r²SCAN predicts that Pb6S5Se (P-3m1) (+4.5% biaxial strain in the (0001) plane) has an electron effective mass of 0.19 m_0.